Experiment gives Cu2SrSiS4 (trigonal) at ambient pressure a band gap of 3.4 eV. We ran GGA-PBEsol on Cu2SrSiS4 (P-42c) (under 4.5 GPa pressure) and found that its computed bandgap energy is 0.9 eV.
When Al2CuIr (Cmme) is calculated with HSE, the computed bandgap energy is 0.0 eV.
When V8TaZr3 (R3m) is calculated with HISS, the computed bandgap energy is 0.0 eV.
We ran r²SCAN on CaS2C2O6F6 (R-3) and found that its computed bandgap energy is 7.5 eV.
When Ga2Ag2MgSr (P-3m1) is calculated with HSE, the computed bandgap energy is 0.0 eV.
We ran r²SCAN on PdTl2F3Br (Amm2) (applied [001]–[100] shear of +4.5%) and found that its computed bandgap energy is 1.4 eV.
Measurements on BaZrO3 (cubic perovskite, Pm-3m) find a band gap of 5.3 eV. We ran r²SCAN0 on BZO (I4/mcm) and found that its computed bandgap energy is 5.9 eV.
When AlAuTi (P63/mmc) ((10-10) biaxial strain, ε = +0.75%) is calculated with LDA+SOC, the computed bandgap energy is 0.0 eV.
We ran HSE on Ag4Y3SbO4S4 (I4mm) and found that its computed bandgap energy is 2.4 eV.
When ULi4O5 (I4/m) ((001) biaxial strain, ε = +0.75%) is calculated with HSE, the computed bandgap energy is 4.1 eV.
When AgMnBi (P4/nmm) is calculated with r²SCAN, the computed bandgap energy is 0.0 eV.
We ran HSE on Al5SeP4 (R-3m) and found that its computed bandgap energy is 0.0 eV.
When MoC (phase not stated) is measured, the band gap is 0 eV (a metal, no gap). When γ-MoC (P-6m2) is calculated with GGA-PBEsol, the computed bandgap energy is 0.0 eV.
When Nb2CoLaO7Br (P4/mmm) ((001) biaxial strain, ε = +1.5%) is calculated with TASK, the computed bandgap energy is 0.0 eV.
When USr2P2O10 (C2/m) is calculated with HLE16, the computed bandgap energy is 1.4 eV.
We ran HSE on GaCrCo2O6 (R3) ((0001) biaxial strain, ε = -0.8%) and found that its computed bandgap energy is 2.8 eV.
We ran r²SCAN on Au2Mg2Ca (I4/mmm) and found that its computed bandgap energy is 0.0 eV.
Experiment gives SnBr2 (Pnma) a band gap of 3.4 eV. When stannous bromide (Pnma) is calculated with evGW@r²SCAN, the computed bandgap energy is 3.8 eV.
We ran HSE06+D3(BJ) on Ta2Hf2S5Se3 (P3m1) (under 3 GPa pressure) and found that its computed bandgap energy is 0.0 eV.
When GaAlAu4 (Pmc21) is calculated with HSEsol, the computed bandgap energy is 0.0 eV.
We ran DFT-LDA on Pt5ScP (P4/mmm) and found that its computed bandgap energy is 0.0 eV.
When C9H8BrNO (P-1) (at 4 GPa) is calculated with r²SCAN0, the computed bandgap energy is 4.8 eV.
When Ru2YBP (Cmcm) is calculated with HSE, the computed bandgap energy is 0.0 eV.
When Pb5Ge3O8 (I4mm) is calculated with HSE, the computed bandgap energy is 1.6 eV.
We ran v2-sregTM on manganese tetraboride (Immm) (applied [001]–[100] shear of +1.5%) and found that its computed bandgap energy is 0.0 eV.
We ran optB86b-vdW on Hf4CO (I41md) and found that its computed bandgap energy is 0.0 eV.
When GaInAl4P4As2 (Cm) is calculated with HSE, the computed bandgap energy is 2.2 eV.
When Hf3Ba4S10 (I4/mmm) is calculated with HSE, the computed bandgap energy is 1.4 eV.
When C7H5NS5 (P-1) (ε = -1.5% along [100], all other strain components zero) is calculated with HISS, the computed bandgap energy is 1.9 eV.
When In2Al6As7Sb (P3m1) is calculated with DFT-LDA, the computed bandgap energy is 0.0 eV.
We ran r²SCAN on Nb5Ir7 (Pmm2) (-2.4% uniaxial strain along [010]) and found that its computed bandgap energy is 0.0 eV.
Experimentally, PtAs2 (Pa-3) has a band gap of 0.55 eV. When sperrylite (platinum diarsenide) is calculated with HSEsol, the computed bandgap energy is 0.6 eV.